crystal & space group & functional & mean energy of a set of vacancies with the RPA's correction [eV] \\
\hline
NiGaAl & F-43m, No. 216 & the RPA on a set of vacancies (on r2SCAN's orbitals, as a correction to PBEsol) & 1.63 \\